DFT results

* In2GaAl2B3P8 (No. 16): r²SCAN mass density 3.665 g cm⁻³, nearest-neighbor distance averaged over all atoms 2.165 angstrom, a 5.144 angstrom, cell length b 5.170 angstrom, c lattice constant 10.79 angstrom, average bond length from Ga to its 4 closest atoms 2.355 angstrom
* NbWMo6 (P4/mmm), neutral Mo-on-Nb antisite, 32-atom cell, from the pure elements: r2SCAN+SOC formation energy E_f 0.40 eV
* Ti2PSb (P63/mmc): r²SCAN DOS within ~0.4 eV of EF 0.452 states/eV per atom
* SnGe8C (R3m): HSE calculated energy band gap 0.00 eV
* Ag2Te2Se (001) (No. 12), 17.1 Å thick film: HISS (remark: doubtful: it includes the strain energy of another functional's geometry) γ_surf 0.87 J m-2
* Mg2Pt3Ga2 (No. 166), Al dopant on a Ga site, 1 out of 14: r2SCAN+D3(BJ) DOS within ~0.4 eV of EF 0.221 states/eV per atom
* Mg2FeGa3 (No. 194): r2SCAN+rVV10 DOS within ~0.4 eV of EF 0.352 states/eV per atom, spin polarization near the Fermi level -30.75 %, maximum local spin moment 2.247 μB
* BeZnS2 (Cm), (010) surface, 9.0 Å film: GGA-PBEsol ionization potential (IP) 6.26 eV